Calculated properties

Formula & Symmetry & Method & Remark & Result \\
\hline
Cs$_{4}$CuO$_{2}$RbS & P4/mmm, no. 123 & PBEsol & doubtful & hole effective mass (harmonic mean over directions) 2.117 m₀ \\
O$_{3}$PdSr & C2/m, no. 12 & r²SCAN & - & hole effective mass (harmonic mean over directions) 2.266 m₀ \\
Cl$_{6}$GeScTl & P312, no. 149 & LDA & - & hole effective mass (harmonic mean over directions) 1.977 m₀ \\
HIK$_{2}$S & P2$_{1}$/m, no. 11 & LDA & - & hole effective mass (harmonic mean over directions) 0.999 m₀ \\
IrKTe$_{2}$ & P$\bar{3}$m1, no. 164 & TM & doubtful & hole effective mass (harmonic mean over directions) 1.246 m₀ \\
AlIrRuTi & F$\bar{4}$3m, no. 216 & mTASK & - & hole effective mass (harmonic mean over directions) 0.179 m₀ \\
BiO$_{4}$Se$_{2}$Y$_{3}$ & Amm2, no. 38 & r²SCAN & - & hole effective mass (harmonic mean over directions) 0.683 m₀; highest zone-center phonon frequency of the computed cell 596.4 cm⁻¹; energy of mixing ΔE$_{mix}$ (reference states: Bi$_{2}$O$_{2}$Se and Y$_{2}$O$_{2}$Se, both in space group I4/mmm) 3.433 meV per atom \\
LiTaPtZn & F-43m & LDA & - & hole effective mass (harmonic mean over directions) 0.279 m₀ \\
Be2Sn2PAs3 & C2 & r²SCAN & - & hole effective mass (harmonic mean over directions) 0.190 m₀ \\
Al$_{2}$As$_{2}$Cs$_{2}$S & C2/m, no. 12 & r²SCAN & - & hole effective mass (harmonic mean over directions) 0.534 m₀ \\
Al$_{2}$GaP$_{2}$Sb & I$\bar{4}$m2, no. 119 & PBEsol & doubtful & hole effective mass (harmonic mean over directions) 0.224 m₀ \\
H$_{6}$LaRh & R$\bar{3}$m, no. 166 & SG4 & - & hole effective mass (harmonic mean over directions) 0.384 m₀; modulus of rigidity (Hill average) 49.69 GPa; E$_{Hill}$ 121.3 GPa; elastic modulus C$_{11}$ 156.8 GPa; elastic modulus C$_{12}$ 40.16 GPa \\
SiGe3N4 & Pm & r2SCAN+D3(BJ) & - & hole effective mass (harmonic mean over directions) 0.353 m₀; highest zone-center phonon frequency of the computed cell 944.2 cm⁻¹; energy of mixing ΔE$_{mix}$ (reference states: SiN and GeN, both in space group Pnnm) 1.559 meV per atom \\
GeO$_{6}$SiSn & P312, no. 149 & N12 & doubtful & hole effective mass (harmonic mean over directions) 3.204 m₀ \\
C$_{2}$CsS$_{6}$Sc & R$\bar{3}$, no. 148 & mBJ & doubtful & hole effective mass (harmonic mean over directions) 1.538 m₀ \\
Ag$_{2}$Cs$_{2}$S$_{3}$SeZr & P1, no. 1 & PBEsol & doubtful & hole effective mass (harmonic mean over directions) 0.859 m₀ \\
LaLuO$_{8}$V$_{2}$ & I$\bar{4}$m2, no. 119 & optB88-vdW & doubtful & hole effective mass (harmonic mean over directions) 4.275 m₀ \\
LaPtSb & F$\bar{4}$3m, no. 216 & LDA & - & hole effective mass (harmonic mean over directions) 0.086 m₀; modulus of rigidity (Hill average) 33.43 GPa; E$_{Hill}$ 90.45 GPa; elastic modulus C$_{11}$ 175.0 GPa; elastic modulus C$_{12}$ 66.16 GPa \\
As$_{2}$BeCs$_{4}$ & R$\bar{3}$m, no. 166 & PBEsol & - & hole effective mass (harmonic mean over directions) 1.059 m₀; modulus of rigidity (Hill average) 6.43 GPa; E$_{Hill}$ 16.76 GPa; elastic modulus C$_{11}$ 24.10 GPa; elastic modulus C$_{12}$ 11.29 GPa \\
In$_{2}$S$_{2}$Se & Immm, no. 71 & rev-vdW-DF2 & doubtful: the gap is so narrow that the bands may be inverted & hole effective mass (harmonic mean over directions) 1.051 m₀ \\
AlAuZr & F$\bar{4}$3m, no. 216 & r²SCAN & - & hole effective mass (harmonic mean over directions) 0.302 m₀ \\
As$_{2}$BaSr$_{2}$ & P$\bar{3}$m1, no. 164 & PBEsol+D3 & - & hole effective mass (harmonic mean over directions) 0.485 m₀ \\
ordered Sn$_{0.5}$Ge$_{0.5}$S$_{2}$ & Pc, no. 7 & TASK & doubtful & hole effective mass (harmonic mean over directions) 1.020 m₀ \\
CdCs$_{2}$H$_{4}$ & I4/mmm, no. 139 & OFR2 & doubtful & hole effective mass (harmonic mean over directions) 1.343 m₀ \\
Pb$_{4}$SSe$_{4}$Sr & Immm, no. 71 & HSE06 & - & hole effective mass (harmonic mean over directions) 0.191 m₀; modulus of rigidity (Hill average) 28.30 GPa; E$_{Hill}$ 71.58 GPa; highest zone-center phonon frequency of the computed cell 189.9 cm⁻¹; energy of mixing ΔE$_{mix}$ (reference states: SrPb$_{4}$Se$_{5}$ and SrPb$_{4}$S$_{5}$, both in space group Immm) 1.991 meV per atom; Poisson's ratio from the Hill-averaged bulk and shear moduli 0.265 \\
Br$_{3}$PSr$_{3}$ & Pm$\bar{3}$m, no. 221 & PBEsol & - & hole effective mass (harmonic mean over directions) 0.370 m₀; modulus of rigidity (Hill average) 21.17 GPa; E$_{Hill}$ 52.71 GPa; elastic modulus C$_{11}$ 84.94 GPa; elastic modulus C$_{12}$ 9.15 GPa \\
Nb2Os3Sn2 & R3m & r²SCAN & doubtful: the gap is so narrow that the bands may be inverted & hole effective mass (harmonic mean over directions) 0.458 m₀ \\
AuH$_{5}$Li$_{2}$ & I4mm, no. 107 & r²SCAN & - & hole effective mass (harmonic mean over directions) 0.434 m₀ \\
Na$_{2}$SScSe$_{3}$Y & Pm, no. 6 & HSE06 & - & hole effective mass (harmonic mean over directions) 0.446 m₀; modulus of rigidity (Hill average) 29.21 GPa; E$_{Hill}$ 71.94 GPa; highest zone-center phonon frequency of the computed cell 279.6 cm⁻¹; energy of mixing ΔE$_{mix}$ (reference states: Na$_{2}$YScSe$_{4}$ and Na$_{2}$YScS$_{4}$, both in space group P2/m) 2.171 meV per atom; Poisson's ratio from the Hill-averaged bulk and shear moduli 0.231 \\
BiO$_{4}$Y & P2/c, no. 13 & PBEsol & - & hole effective mass (harmonic mean over directions) 2.199 m₀; modulus of rigidity (Hill average) 45.99 GPa; E$_{Hill}$ 123.6 GPa; Poisson's ratio from the Hill-averaged bulk and shear moduli 0.344; longitudinal wave velocity of the polycrystalline aggregate 5.014 km/s; speed of sound (shear waves, polycrystal) 2.444 km/s \\
Bi$_{2}$CaCs$_{2}$Mg & P$\bar{4}$m2, no. 115 & mTASK & - & hole effective mass (harmonic mean over directions) 0.859 m₀ \\
Br$_{2}$I$_{2}$InPbTl & Cm, no. 8 & PBEsol & doubtful & hole effective mass (harmonic mean over directions) 0.798 m₀ \\